Calculated properties

PBE0-D3(BJ)//ωB97X-D3(BJ) predicts that gaseous ZrCl3(NC4H8) (name: trichloro(pyrrolidino)zirconium) (remark: not checked against measurements) has a vertical ionisation energy (VIE) of 8.89 eV, an IE_ad of 8.09 eV, a vertical electron affinity of 0.45 eV, an AEA of 1.00 eV and a vertical detachment energy of the anion of 1.61 eV.